DFT results

Bi on Ta's site at the ⟨100⟩ edge dislocation in Ta (tantalum) (space group Im-3m) (b = ⟨100⟩, line direction ⟨011⟩, slip plane (011), defect spacing of 9.3 Å along the line) was studied in DFT-PBEsol, where its nearest-neighbor distance of Bi in the bulk equals 2.94 Å and its Löwdin partial charge of Bi in bulk material equals -0.01 e.